compound, case, theory, remark, "photon energy of vertical emission on hole capture at charge -2, if radiative [eV]", optical ionization energy (vertical) for hole detrapping from charge -1 [eV]
m-hafnium(IV) oxide, "Be(Hf), M_tot = 1 μ_B at q = -1, M_tot = 0 μ_B at q = -2", HISS, it has rearranged away from the named sites; one charge is never the lowest (negative U); the host also self-traps holes; such values missed their lab check, 0.12, 3.02